[HSE06] DyPdSb in P6₃mc (remark: 4f levels left out): calculated band gap = 0.00 eV
[r2SCAN] RhAuSn₄(100) slab in P4/mmm: electron work function = 4.45 eV
[r2SCAN] Mg11Zn4TiS16 in I4/mmm: mean atomic volume = 17.3 Å³ per atom
[r2SCAN] Hg₄Cd₃₀Te in P3: magnetization M = 0.00 μ_B/atom
[r2SCAN] Sc₄Co₇Ge₆ in Im3̄m: formation energy per atom = -0.54 eV per atom
[r²SCAN+U+rVV10] KCu₃O₄ in Cmmm: mass density = 4.37 g/cm³
[the study of a defect (r²SCAN, against HSE06's band edges)] stannite Cu2ZnSiTe4 in I-42m, interstitial H: E_f(defect) at EF = (EV + EC)/2 for the most favorable chemical potentials = 1.62 eV
[r2SCAN] Hf₁₁Mn₂Os₈Ir₃ in P3̄m1: mass density = 17.17 g/cm³, energy above the lowest-energy combination of other phases = 64 meV atom⁻¹, atomization energy per atom = 7.50 eV per atom, DOS at EF = 0.15 per eV per atom
[HSE06] ZnCr₂O₅ in Cmcm: magnetization M = 0.00 μ_B/atom
[r²SCAN+rVV10] ZnSnF6 in Fm-3m: mass density = 3.97 g/cm³, energy above the lowest-energy combination of other phases = 40 meV atom⁻¹, atomization energy per atom = 3.99 eV per atom
[LAK] Mg3Si6As8 in R-3m: formation energy per atom = -0.18 eV per atom
[PBEsol] Ho₂ScHfB₈(101̄2) slab in P6/mmm: electron work function = 3.57 eV
[r2SCAN] Zr₆ReZn₅(021) slab in Cmmm: surface formation energy = 1.90 J/m2
[the study of a defect (r²SCAN+rVV10, against HSE06's band edges, with one trapped carrier's self-interaction removed)] CdAlBS₄ in I4̄, Be_B: E_f(defect) at EF = (EV + EC)/2 for the most favorable chemical potentials = 0.43 eV
[r2SCAN] Be₂GaPN₄ in Pc: formation energy per atom = -1.03 eV per atom
[r²SCAN+U+rVV10] Ni2GeTc2TeO14 in P-31c: largest site-resolved magnetic moment = 1.71 μ_B, net magnetization = 0.00 T, min(E_non-FM) − EFM = -2 meV per magnetic atom